Crystal	Symmetry	Case	Theory	Remark	Result
GaP	-	substitutional Sb impurity at the Ga site, charge -1, spin 1/2, about C3v symmetry, nucleus: P with 4 Ga at 2.36 to 2.37 Å, 6.65 Å from the atom with the most spin, mean of 3 alike	r2SCAN on HSE06 geometries	-	net unpaired spin inside the atomic Voronoi polyhedron 0.010 electrons
clean rutile SnO2(110)	-	ordered monolayer of the carboxylic acid C7HF5O2 (R-COOH → RCOO* + H*, R = pentafluorophenyl, H* on a surface anion), Γ = 3.11 molecules nm⁻², 2/cell	BEEF-vdW on rev-vdW-DF2 geometries	this kind of calculation missed its lab check; sensitive to the slab's thickness; such changes were mostly too negative	surface-dipole contribution to the work function change on coating (vacuum-level step, no band bending) -0.54 eV
rhombohedral YOF	R-3m	As on O's site	r²SCAN	-	on-site magnetic moment of As in the 0 charge state, integrated over the PAW sphere 0.36 Bohr magnetons
BN	F-43m	Cu on B's site, charge -1, spin 1/2, about Cs symmetry, nucleus: B with 4 N at 1.51 to 1.59 Å, 2.58 Å from the atom with the most spin, mean of 2 alike, the higher in isotropic coupling's size of 2 such	r2SCAN on HSE06 geometries	in a test radical the isotropic part was over 25% off the all-electron value	¹¹B Fermi contact term A_iso -4.66 MHz; A_dip(¹¹B) (A∥ = A_iso + 2A_dip) 0.98 MHz
TeZn	-	substitutional Rh impurity at the Zn site	DD-RSH-CAM	this charge state isn't settled	nearest-neighbour Rh–Te distance, charge state -2 2.54 angstrom; off-center displacement of Rh (charge state -2) 0.14 angstrom
HfO2	Pca21	interstitial O next to interstitial O, charge +1, spin 1/2, about C1 symmetry, nucleus: O with 3 Hf at 2.07 to 2.16 Å, 2.63 Å from the atom with the most spin	PBEsol on HSE06 geometries	this charge is never the stable one; the electron may be partly the host's own	isotropic ¹⁷O HFCC -3.67 MHz; uniaxial hyperfine constant b of the oxygen-17 nucleus (A∥ = a + 2b) -3.07 MHz; e²qQ/h for ¹⁷O 1.82 MHz; net unpaired spin inside the atomic Voronoi polyhedron 0.018 electrons
V-doped rutile TiO2 (4 V on Ti sites and 1 Ti vacancy per 16 formula units)	-	most stable of the configurations tested, unstressed C2 structure, axes as in ideal rutile with a ≤ b	LDA	not checked against measurements	cell parameter a 4.533 angstrom; lattice parameter b 4.533 angstrom; lattice parameter c 2.901 angstrom; volume per formula unit 29.81 Å^3; maximum absolute deviation of the lattice angles α, β, γ from 90° 0.3 °
Bi atom dissolved interstitially in amorphous W36Si14N50	-	seeded in the largest open-volume sites and relaxed, site-averaged	RPBE on r2SCAN geometries	the same calculation in r2SCAN missed its lab check; a learned potential made the glass; a lower path may be missing; the glass settled further at some sites; single hops understate the barrier to diffusion	Em of the easiest single hop 2.06 eV